compound, symmetry, case, theory, N(E) within ~0.2 eV of E_F [states/eV per atom]
Nb4GaSi, I422, on the lattice of Zr4GaSi, DFT (PBEsol), 0.791